r2SCAN+rVV10 + transition-state theory with a kT/h prefactor gives Si dangling bond back-bonded to two Si and one O near the SiO2/Si(001) interface (1.2 Å into the Si from interface 1, total charge 0, reaction: Si-H + HF → Si-F + H2) (remark: one path at one site in one model; the reactants have a lower arrangement; not checked against measurements) a log10(kf/s⁻¹) with zero-point energy correction at 125 °C of 1.3 and a log10(kf/s⁻¹) with zero-point energy correction at 400 °C of 6.3.

PBEsol ΔSCF on r2SCAN+rVV10 geometries gives a C atom (in C9H17HfN2O3; bonded to H, 2 C and Hf; one of 5 alike) of the adsorbed product of the step O-Hf(C5H5)(NMe2)2* + O3 → O-Hf(C5H5)(NMe2)(NMeCH2-OOOH)* (earlier: HfCp(NMe2)3 binds at O-H and loses NMe2 as HNMe2) on α-cristobalite SiO2(101) surface with 4.9 single silanol groups per nm² (at a coverage of 0.61/nm²) (remark: not checked against measurements; the product may have lower forms) a ΔEB(C 1s) vs. C bonded to H, 2 C and Hf in HfCp(NMe2)3(g) of 0.33 eV.

HSE06 on r2SCAN geometries predicts that an O atom (neighbours Ga at 1.81 Å (which has 4 O), Zn at 1.97 Å (5 O), In at 2.05 Å (4 O); 3.57 Å from the defect) at an O vacancy holding one H (charge 0; as H on metal; the missing O was bonded to 2 In, 1 Ga and 1 Zn; nearest metals In at 1.6 Å, Ga at 2.3 Å, Zn at 2.3 Å, In at 2.4 Å and Ga at 3.4 Å) in a-InGaZnO4 (cooling rate 3 K/ps) (remark: a learned potential made the glass; it may ionize in a larger cell; this form is never the stable one in HSE06) has a site-projected s spin magnetisation (PAW sphere) of 0.007 electrons and a l = 1 projected spin population in the atom's PAW augmentation sphere of 0.058 electrons.

CCSD(T)//ωB97X-D3(BJ) predicts that the unimolecular decomposition of RhOF2(g) to RhOF(g) and F(g) (remark: not checked against measurements; some of this molecule's thresholds have a large triples correction) has a BDE at 0 K of 3.46 eV.

LAK on r2SCAN geometries gives an O atom (bonded to 3 Ga at 1.82 to 1.99 Å) in amorphous In-Ga-Zn oxide (In:Ga:Zn = 1:4:1) (defect-free, quenched sample 1) (remark: such values missed their lab check; a learned potential made the glass) a ¹⁷O quadrupolar coupling constant C_Q of 3.86 MHz.

r2SCAN + Boltzmann transport with a constant mean free path predicts that Zintl phase TlNa (structure optimized with r2SCAN) (remark: this method missed its lab check; the lattice has imaginary phonons at 295 K in one or more functionals) has an ordinary low-field Hall coefficient RH at 295 K (negative for electrons) of -8.62 ×10⁻¹⁰ m³/C.

DFT (r2SCAN) gives an O atom (bonded to 3 In; 3.91 Å from the defect) at interstitial H (charge -1; as a hydroxyl; nearest metals In at 2.6 Å, In at 2.6 Å, In at 2.8 Å, In at 2.9 Å and In at 3.0 Å) in amorphous In2O3 (remark: not checked against measurements; a learned potential made the glass; it may ionize in a larger cell; metals trap two of the electrons, and in HSE06 such forms are almost never as stable as charge +1; includes a lasting rearrangement of the glass; without the cell's charged background, about 0.2 eV higher per unit of positive charge; with the core hole its sign may differ) an O 1s binding energy shift in the initial-state approximation, relative to the O mean in the pristine film of 0.22 eV and an initial-state contribution to the O 1s binding energy shift, referenced to the same atom with no defect present of 0.09 eV.

RPBE predicts that Cl impurity at the fcc-Cu Σ13(510)[001] STGB (areal solute density 1/0.98 nm⁻²) (remark: the same calculation in r2SCAN missed its lab check) has a lowest segregation energy, referenced to a substitutional site in bulk Cu (negative values favour segregation) of -1.19 eV.

r2SCAN+rVV10 predicts that m-phase ZrO2 (P21/c) containing gadolinium at 6.25% and niobium at 6.25% of all cations (fully relaxed Zr28Gd2Nb2O64 supercell, one special quasi-random structure) has a one third of the trace of the static dielectric tensor at fixed strain of 20.9, a lowest principal clamped static permittivity ε^S of 16.6, an intermediate principal static κ at fixed strain of 22.2 and a greatest principal value of the static relative permittivity tensor at zero strain change of 23.8.

r2SCAN+rVV10 predicts that the etch step *Al + *Br → AlBr(g) (the Al is an adatom, and takes Br from the terrace) on Al(111) with 0.9×10¹⁴ Br/cm² on its terrace (1.10 nm² slab cell) has a zero-point contribution to ΔE_rxn to the separated products of -0.02 eV.

r2SCAN + T-matrix and Boltzmann transport predicts that the Cu(i) defect in cubic AlP (1×10²⁰ cm⁻³ of defects in the +1 charge state, neglecting phonon-carrier scattering) (remark: this method missed its lab check on dopants that give free carriers; the defect's scattering is probably a little low) has an average rate of phonon scattering by defects at 1 THz of 0.27 ns⁻¹, an average rate of phonon scattering by defects at 1.5 THz of 2.7 ns⁻¹, an average rate of phonon scattering by defects at 2 THz of 37 ns⁻¹, an average rate of phonon scattering by defects at 3 THz of 68 ns⁻¹, an average rate of phonon scattering by defects at 4 THz of 74 ns⁻¹ and an average rate of phonon scattering by defects at 6 THz of 57 ns⁻¹.

r2SCAN+rVV10 gives the reaction AlH3(NMe3) → AlH3* + NMe3 (AlH3(NMe3) = trihydrido(trimethylamine)aluminium) on amorphous Si3N4 with 4.3 NH2 and 4.3 NH per nm² (1.16 nm² cell) (remark: this method missed its lab check on barriers; its edge-sharing tetrahedra may be unusually reactive; one patch of a glass that a learned potential made; the saddle may be that of another motion; the slab has a lower form) an energy barrier with respect to the adsorbed state of 0.44 eV and an ETS − E(separated reactants) of -0.66 eV.

RPBE//rev-vdW-DF2 gives CH3N(CH)NH adsorbed on Pt(111) (remark: the same calculation in rev-vdW-DF2 missed its lab check) a ΔEf (vs. CH4(g), NH3(g), H2(g)) of 4.55 eV.

PBE0-D3(BJ)//ωB97X-D3(BJ) predicts that gaseous Mo(O2CH)2 (name: bis(formato)molybdenum) (remark: not checked against measurements; a ground state's spin is unsure) has an adiabatic EA (anion rearranges during geometry optimization) of 0.73 eV and an anion VDE (rearranged anion structure) of 2.76 eV.

RPBE ΔSCF on r2SCAN+rVV10 geometries predicts that an O atom (bonded to O, and to Si of the surface) of intact adsorbed O2 on bare (001) surface of C54-TiSi2 (at a coverage of 0.64/nm²) (remark: not checked against measurements; the thin slab distorts; the surface is metastable, as it has a lower form; at best metastable, as a reacted form is lower) has an O 1s binding energy shift relative to O bonded to 2 H in gas-phase H2O, with the work function of the adsorbate-free surface added of -4.83 eV.

HSE06 + Boltzmann transport with a constant relaxation time gives orthorhombic Pd4BaB (#62) (r2SCAN-relaxed structure, b < a < c) (remark: the same calculation in r2SCAN missed its lab check on Hall coefficients for a constant mean free path; the mean Hall coefficient's sign depends on the scattering that is assumed; so anisotropic that a polycrystal's value can lie far from the mean) a low-field Hall coefficient R0 for H ∥ a at T = 295 K of 9.79 ×10⁻¹⁰ m³/C, a weak-field ordinary Hall coefficient at 295 K with the magnetic field along the b axis of -5.01 ×10⁻¹⁰ m³/C, an initial slope dρ_H/dB of the ordinary Hall resistivity at 295 K for B ∥ c (negative if electron-like) of -8.60 ×10⁻¹⁰ m³/C and an ordinary Hall coefficient R0 in the weak-field limit at 295 K, averaged over directions (negative for electron-like carriers) of -1.27 ×10⁻¹⁰ m³/C.